{"compound": "substrate-free ZrO2 film with a thickness of 6 cation layers, cut parallel to the (100) plane of the polar Pca21 crystal", "system": "c is the polar axis, 1×2 cell, bare, 1 La substituting Zr plus 1 F substituting O per 51 Å² cell, in the outermost cation layer", "method": "PBEsol on r2SCAN+rVV10 geometries", "remark": "the same calculation in r2SCAN+rVV10 missed its lab check; the doped film is only metastable", "energy change on moving La from the middle of the film to the given site (negative if favorable) [eV per La]": -1.898}